Computed values

Within MACE-MPA-0 (machine-learned potential), a neutral C vacancy (next to 5 Ta and 1 Zr) in ZrTa4C5 in C2/m (30-atom cell, from the pure elements) is found to have a formation energy E_f of 0.65 eV.
Within r2SCAN+D3(BJ)-ATM, the point defect P_Al[0] (site 2 of 2) in ordered Ga₀.₂Al₀.₈P in No. 44 (30-atom cell, from the pure elements) (remark: doubtful: it includes the strain energy of another functional's geometry) is found to have a formation energy E_f of 3.47 eV.